Calculations on Be2Zn5S5Te2 in R3m with GGA-PBEsol yield a lowest optical-branch frequency at the BZ center (negative for an imaginary mode) of 27.85 cm⁻¹.

Calculations on AgCuSc2Se4 in I-42m (-0.75% uniaxial strain along [001]) with r2SCAN meta-GGA yield an average transverse strain of 0.300 %.

With GGA-PBEsol, we obtain for K2H6SiO6 in R-3 an atomic volume of 9.0 Å³ per atom.

With WC, we obtain for triclinic ZnInGaSeS2Te in P1 a ΔE_f of -0.57 eV/atom.